Computed values

Crystal & Space group & System & Method & Remark & Defect formation energy [eV] \\
\hline
lithium bismuthide & P63/mmc & neutral vacancy on the Li sublattice (V_Li) (11-fold site), 24-atom cell, Li-rich & PBE+D3 & - & 1.47 \\
magnesium sulphide & P63mc & neutral vacancy on the Mg sublattice (V_Mg) (site 3 of 4), 64-atom cell, S-rich & r²SCAN & - & 3.04 \\
Al6P4AsSb & Cm & neutral P vacancy (site 4 of 4), 36-atom cell, from the pure elements & PBE & doubtful: it includes the strain energy of another functional's geometry & 4.17 \\
nickel monoaluminide & R-3m & neutral C interstitial defect (C_i), 32-atom cell, Ni-rich & LDA & doubtful: it includes the strain energy of another functional's geometry & 1.17 \\
perovskite BaZrS3 & Pnma & neutral Ba vacancy, 40-atom cell, from the pure elements & PBEsol & - & 7.01 \\
CNNaO & R3m & neutral vacancy on the Na sublattice (V_Na), 32-atom cell, from the pure elements & rSCAN & doubtful: it includes the strain energy of another functional's geometry & 5.25 \\
aluminum nitride & - & neutral H interstitial defect (H_i), 36-atom cell, Al-rich & revPBE & doubtful: it includes the strain energy of another functional's geometry & 2.95 \\
Cs2Ge3O9Ti & P63/m & neutral vacancy on the Ge sublattice (V_Ge), 30-atom cell, from the pure elements & MACE-MPA-0 (machine-learned potential) & - & 9.96 \\
platinum diselenide & - & neutral Pt on the Se site (Pt_Se) in a sheet, 36-atom cell, Se-rich & PET-OMAD-S (machine-learned potential) & - & 3.53 \\
AsNb6P5 & C2 & neutral vacancy on the P sublattice (V_P) (site 2 of 3), 36-atom cell, from the pure elements & r²SCAN & doubtful: it includes the strain energy of another functional's geometry & 4.36 \\
L12 Ir3Ta & Pm-3m & neutral vacancy on the Ta sublattice (V_Ta), 32-atom cell, Ir-rich & PBEsol & - & 2.58 \\
Nb3O8Ta & Cmmm & neutral vacancy on the O sublattice (V_O) (site 2 of 3), 24-atom cell, from the pure elements & PBEsol & - & 5.75 \\
AlCuSSe & Cm & neutral vacancy on the S sublattice (V_S), under -2.25% of biaxial strain in the (11-20) plane (on the ordered crystal's own axes), 36-atom cell, from the pure elements & PET-MAD-S 1.6 (machine-learned potential) & - & 2.49 \\
Pt4Si4TiZr3 & Pm & neutral vacancy on the Zr sublattice (V_Zr) (next to 6 Pt, 5 Si and 4 Zr), 24-atom cell, from the pure elements & PET-MAD-S 1.6 (machine-learned potential) & - & 3.75 \\
Ta2Nb2AsP3 & Cm & neutral As-on-P antisite (site 2 of 3), 24-atom cell, from the pure elements & r²SCAN & - & 0.78 \\
AlCu2InSe4 & I-4 & neutral Al self-interstitial (Al_i), 32-atom cell, from the pure elements & LDA & doubtful: it includes the strain energy of another functional's geometry & 2.14 \\
Ti2SiGe & P-6m2 & neutral Ti vacancy, 36-atom cell, from the pure elements & r²SCAN & doubtful: it includes the strain energy of another functional's geometry & 3.23 \\
C5Hf3W3 & Cm & neutral vacancy on the W sublattice (V_W) (site 2 of 2), 33-atom cell, from the pure elements & r2SCAN+SOC & doubtful: it includes the strain energy of another functional's geometry & 2.76 \\
TiSi & Cmmm & neutral H interstitial, 32-atom cell, Ti-rich & PBEsol & - & 0.57 \\
kotulskite (palladium monotelluride) & P63/mmc & neutral Pd self-interstitial (Pd_i), 32-atom cell, Pd-rich & r²SCAN & doubtful: it includes the strain energy of another functional's geometry & 0.92 \\
Mo2ReS8V & Pmm2 & neutral Mo on the S site (Mo_S) (next to 2 Mo and 1 Re), 24-atom cell, from the pure elements & optB88-vdW & - & 3.08 \\
AlGa2In3P6 & P3m1 & neutral Al on the In site (Al_In) (site 3 of 3), 36-atom cell, from the pure elements & SevenNet-l3i5 (machine-learned potential) & - & -0.96 \\
AlN4Sc3 & Cmmm & neutral vacancy on the Al sublattice (V_Al), 32-atom cell, from the pure elements & SevenNet-0 (machine-learned potential) & - & 6.25 \\
BiCu2Sn & P-6m2 & neutral Bi on the Sn site (Bi_Sn), 32-atom cell, from the pure elements & PET-MAD-S 1.6 (machine-learned potential) & - & 0.23 \\
GeN8Si5 & R-3m & neutral vacancy on the Si sublattice (V_Si) (6-fold site), 28-atom cell, from the pure elements & r²SCAN & doubtful: it includes the strain energy of another functional's geometry & 9.03 \\
GaInPSb & P2221 & neutral H interstitial defect (H_i), 32-atom cell, from the pure elements & PBE & doubtful & 0.71 \\
CMoTi & P3m1 & neutral Ti on the Mo site (Ti_Mo), 27-atom cell, from the pure elements & r²SCAN & doubtful: it includes the strain energy of another functional's geometry & -0.71 \\
cristobalite-type boron arsenate & - & neutral vacancy on the O sublattice (V_O), 30-atom cell, from the pure elements & r²SCAN & - & 2.58 \\
B4CoFe3 & Amm2 & neutral vacancy on the Fe sublattice (V_Fe) (site 1 of 2), 24-atom cell, from the pure elements & PBEsol & - & 1.89 \\
C3Ga4 & R-3m & neutral vacancy on the C sublattice (V_C) (4-fold site), 28-atom cell, C-rich & PBEsol & doubtful & 0.49 \\
stishovite (SiO2) & P42/mnm & neutral O vacancy, 24-atom cell, O-rich & PBEsol & - & 6.55 \\
calcite-type GaBO3 & R-3c & neutral H interstitial, 40-atom cell, from the pure elements & PBE & doubtful: it includes the strain energy of another functional's geometry & 3.30 \\